We ran LAK on r2SCAN geometries on bulk Si (Fd-3m) containing Bi_Si defects at a site fraction of 1.56% (7.7×10²⁰ cm⁻³) (periodically repeated neutral dopants, lattice constants fixed at the undoped r2SCAN values, no SOC) (remark: not checked against measurements) and found that its doping-induced valence band edge shift (aligned at the host cores) is -0.019 eV, its retained spectral weight at the valence band maximum (VBM) is 98 %, its Bi character of the VBM is 3.5 %, its shift of the conduction band minimum on doping, referenced to the host atomic cores is -0.094 eV, its remaining spectral weight at the bottom of the conduction band is 85 % and its atom-projected weight of Bi at the conduction band edge EC is 6.5 %.

We ran HSE06 on r2SCAN geometries on bulk Si (Fd-3m) containing Sb_Si defects at a site fraction of 1.56% (7.7×10²⁰ cm⁻³) (periodically repeated neutral dopants, lattice constants fixed at the undoped r2SCAN values, no SOC) (remark: not checked against measurements) and found that its doping-induced valence band edge shift (aligned at the host cores) is -0.037 eV, its retained spectral weight at the valence band maximum (VBM) is 99 %, its Sb character of the VBM is 3.3 %, its shift of the conduction band minimum on doping, referenced to the host atomic cores is -0.074 eV, its remaining spectral weight at the bottom of the conduction band is 98 % and its atom-projected weight of Sb at the conduction band edge EC is 5.0 %.

When F-43m InP containing 6.1×10²⁰ cm⁻³ of S_P defects (3.12% of P sites) (ordered neutral dopants, r2SCAN+rVV10 lattice parameters of the pristine host, spin-orbit coupling neglected) is calculated with DFT (r2SCAN) (remark: not checked against measurements), the doping-induced valence band edge shift (aligned at the host cores) is -0.065 eV, the retained spectral weight at the valence band maximum (VBM) is 98 %, the S character of the VBM is 1.2 %, the shift of the conduction band minimum on doping, referenced to the host atomic cores is -0.115 eV, the remaining spectral weight at the bottom of the conduction band is 96 % and the atom-projected weight of S at the conduction band edge EC is 2.0 %.

We ran TASK on r2SCAN geometries on GaAs:Al (F-43m, [Al] = 1.4×10²¹ cm⁻³, 6.25% of the Ga sublattice) (periodically repeated neutral dopants, lattice constants fixed at the undoped r2SCAN values, no SOC) (remark: not checked against measurements) and found that its doping-induced valence band edge shift (aligned at the host cores) is -0.029 eV, its retained spectral weight at the valence band maximum (VBM) is 99 %, its Al character of the VBM is 0.8 %, its shift of the conduction band minimum on doping, referenced to the host atomic cores is 0.087 eV, its remaining spectral weight at the bottom of the conduction band is 98 % and its atom-projected weight of Al at the conduction band edge EC is 1.1 %.

When Br-substituted 2H-MoSe2 (P63/mmc, 1.56% of Se replaced, N_Br = 5.0×10²⁰ cm⁻³) (bulk layered material, ordered neutral dopants, lattice constants fixed at pristine r2SCAN+rVV10 values, SOC neglected) is calculated with TASK on r2SCAN+rVV10 geometries (remark: not checked against measurements; its carriers are neither clearly free nor bound), the doping-induced valence band edge shift (aligned at the host cores) is -0.017 eV, the retained spectral weight at the valence band maximum (VBM) is 99 %, the Br character of the VBM is 0.1 % and the valence band edge spin splitting (minority minus majority) is 0.028 eV.

When ZnO (P63mc) with Ge on 2.08% of the Zn sites (8.8×10²⁰ cm⁻³) (periodic array of neutral dopants, at the undoped r2SCAN lattice, no spin-orbit coupling) is calculated with DFT (r2SCAN) (remark: not checked against measurements), the doping-induced valence band edge shift (aligned at the host cores) is -0.021 eV, the retained spectral weight at the valence band maximum (VBM) is 89 %, the Ge character of the VBM is 0.0 %, the shift of the conduction band minimum on doping, referenced to the host atomic cores is -0.152 eV, the remaining spectral weight at the bottom of the conduction band is 96 % and the atom-projected weight of Ge at the conduction band edge EC is 2.6 %.

When SiC (polytype 3C, space group F-43m, dopant Ge, Si-site dopant occupancy 3.12%, concentration 1.5×10²¹ cm⁻³) (periodically repeated neutral dopants, lattice constants fixed at the undoped r2SCAN values, no SOC) is calculated with HSE06 on r2SCAN geometries (remark: not checked against measurements), the doping-induced valence band edge shift (aligned at the host cores) is 0.009 eV, the retained spectral weight at the valence band maximum (VBM) is 99 %, the Ge character of the VBM is 1.3 %, the shift of the conduction band minimum on doping, referenced to the host atomic cores is 0.019 eV, the remaining spectral weight at the bottom of the conduction band is 99 % and the atom-projected weight of Ge at the conduction band edge EC is 2.4 %.

When Si3Ge (P-4m2) with a substitutional Al concentration of 1.9×10²⁰/cm³ (1.56% of Ge lattice sites) (ordered-alloy model without spin-orbit coupling, periodic arrangement of neutral dopant atoms, undoped bulk r2SCAN cell dimensions) is calculated with TASK on r2SCAN geometries (remark: not checked against measurements), the doping-induced valence band edge shift (aligned at the host cores) is 0.045 eV, the retained spectral weight at the valence band maximum (VBM) is 94 %, the Al character of the VBM is 1.1 %, the shift of the conduction band minimum on doping, referenced to the host atomic cores is 0.021 eV, the remaining spectral weight at the bottom of the conduction band is 99 % and the atom-projected weight of Al at the conduction band edge EC is 0.3 %.

When 4H-SiC (P63mc) with B on 2.08% of the C sites (1.0×10²¹ cm⁻³) (periodic array of neutral dopants, site beside 4 Si (quasi-cubic), at the undoped r2SCAN lattice, site symmetry 3m, no spin-orbit coupling) is calculated with DFT (r2SCAN) (remark: not checked against measurements; another form is close in energy, and other methods may prefer it), the doping-induced valence band edge shift (aligned at the host cores) is 0.206 eV, the retained spectral weight at the valence band maximum (VBM) is 77 %, the B character of the VBM is 10 %, the shift of the conduction band minimum on doping, referenced to the host atomic cores is 0.072 eV, the remaining spectral weight at the bottom of the conduction band is 99 % and the atom-projected weight of B at the conduction band edge EC is 0.5 %.

We ran DFT (r2SCAN) on hexagonal ZnO (P63mc) with Sr substituting for 6.25% of the Zn atoms (2.6×10²¹ cm⁻³) (periodically repeated neutral dopants, lattice constants fixed at the undoped r2SCAN values, no SOC) (remark: not checked against measurements) and found that its doping-induced valence band edge shift (aligned at the host cores) is 0.056 eV, its retained spectral weight at the valence band maximum (VBM) is 81 %, its Sr character of the VBM is 0.4 %, its shift of the conduction band minimum on doping, referenced to the host atomic cores is 0.166 eV, its remaining spectral weight at the bottom of the conduction band is 89 % and its atom-projected weight of Sr at the conduction band edge EC is 1.5 %.

We ran LAK on r2SCAN+rVV10 geometries on vanadium-doped 2H-WS2 (P63/mmc) at a doping concentration of 2.3×10²¹ cm⁻³ (12.5% of W sites) (bulk layered material, ordered neutral dopants, lattice constants fixed at pristine r2SCAN+rVV10 values, SOC neglected) (remark: not checked against measurements) and found that its doping-induced valence band edge shift (aligned at the host cores) is 0.248 eV, its retained spectral weight at the valence band maximum (VBM) is 91 %, its V character of the VBM is 26 %, its shift of the conduction band minimum on doping, referenced to the host atomic cores is 0.099 eV, its remaining spectral weight at the bottom of the conduction band is 97 % and its atom-projected weight of V at the conduction band edge EC is 20 %.

When InGaZnO4 in the R3m structure with 11.1% Ge occupancy of the Zn positions (dopant density 1.4×10²¹ cm⁻³) (Ga/Zn layer-ordered crystal, periodic neutral dopants, pristine r2SCAN cell, no SOC) is calculated with LAK on r2SCAN geometries (remark: not checked against measurements), the doping-induced valence band edge shift (aligned at the host cores) is -0.167 eV, the retained spectral weight at the valence band maximum (VBM) is 72 %, the Ge character of the VBM is 0.1 %, the shift of the conduction band minimum on doping, referenced to the host atomic cores is -0.171 eV, the remaining spectral weight at the bottom of the conduction band is 97 % and the atom-projected weight of Ge at the conduction band edge EC is 2.3 %.

We ran TASK on r2SCAN geometries on Si3Ge (P-4m2) with a substitutional Al concentration of 2.5×10²⁰/cm³ (0.694% of Si lattice sites) (ordered alloy, periodic array of neutral dopants, site beside 2 Si and 2 Ge, at the undoped r2SCAN lattice, site symmetry mm2, no spin-orbit coupling) (remark: not checked against measurements; another form is close in energy, and other methods may prefer it) and found that its doping-induced valence band edge shift (aligned at the host cores) is 0.058 eV, its retained spectral weight at the valence band maximum (VBM) is 93 %, its Al character of the VBM is 1.3 %, its shift of the conduction band minimum on doping, referenced to the host atomic cores is 0.019 eV, its remaining spectral weight at the bottom of the conduction band is 99 % and its atom-projected weight of Al at the conduction band edge EC is 0.3 %.

When hexagonal ZnO (P63mc) with Br substituting for 2.78% of the O atoms (1.2×10²¹ cm⁻³) (periodically repeated neutral dopants, lattice constants fixed at the undoped r2SCAN values, no SOC) is calculated with HSE06 on r2SCAN geometries (remark: not checked against measurements), the doping-induced valence band edge shift (aligned at the host cores) is -0.004 eV, the retained spectral weight at the valence band maximum (VBM) is 93 %, the Br character of the VBM is 0.7 %, the shift of the conduction band minimum on doping, referenced to the host atomic cores is -0.108 eV, the remaining spectral weight at the bottom of the conduction band is 97 % and the atom-projected weight of Br at the conduction band edge EC is 1.0 %.

When In2O3 (Ia-3) doped on In sites at an atomic ratio Sn/(Sn + In) = 6.25% (1.9×10²¹ cm⁻³) (periodic supercell, dopant charge state q = 0, site next to 6 O, undoped r2SCAN cell parameters, site point group -3, SOC not included) is calculated with DFT (r2SCAN) (remark: not checked against measurements; another form is close in energy, and other methods may prefer it), the doping-induced valence band edge shift (aligned at the host cores) is -0.082 eV, the retained spectral weight at the valence band maximum (VBM) is 96 %, the Sn character of the VBM is 0.4 %, the shift of the conduction band minimum on doping, referenced to the host atomic cores is -0.162 eV, the remaining spectral weight at the bottom of the conduction band is 98 % and the atom-projected weight of Sn at the conduction band edge EC is 4.2 %.

We ran DFT (r2SCAN) on the Fd-3m silicon host with germanium impurities at 3.12% occupancy of the Si site (1.5×10²¹ cm⁻³) (periodically repeated neutral dopants, lattice constants fixed at the undoped r2SCAN values, no SOC) (remark: not checked against measurements) and found that its doping-induced valence band edge shift (aligned at the host cores) is 0.017 eV, its retained spectral weight at the valence band maximum (VBM) is 99 %, its Ge character of the VBM is 4.9 %, its shift of the conduction band minimum on doping, referenced to the host atomic cores is 0.007 eV, its remaining spectral weight at the bottom of the conduction band is 99 % and its atom-projected weight of Ge at the conduction band edge EC is 4.0 %.